Calculations on the AuHf(0 0 1) surface (space group P4/nmm, #129) (thickness t = 12.5 Å) with r²SCAN yield an electronic density of states near the Fermi level (within about 0.2 eV) of 0.706 states/eV per atom. With AM05, we obtain for the neutral point defect Liᵢ in SnGe₂SiO₈ (space group Cmmm, #65) (24-atom supercell, referenced to the pure elements) (remark: doubtful: it includes the strain energy of another functional's geometry) a ΔEf of 0.27 eV. Calculations on the Ag₂HgGeSe₃Te(0 1 0) surface (space group Cm, #8) (thickness t = 8.4 Å) with HSE06 yield a calculated lowest direct band-gap energy E_dir of 1.984 eV. Calculations on the neutral point defect Hᵢ in LaRh₂ZnSi (space group P4/nmm, #129) (30-atom simulation cell) with PBEsol yield an electronic density of states near the Fermi level (within about 0.4 eV) of 0.436 states/eV per atom.